Computed values

hexagonal U2N3
functional: DFT-PBEsol
density of states within about 0.2 eV of the Fermi energy: 1.004 states/eV per atom
near-EF spin polarization: 72.70 %

AgPt4Zn3 [I4/mmm]
functional: DFT-PBEsol
density of states within about 0.2 eV of the Fermi energy: 0.270 states/eV per atom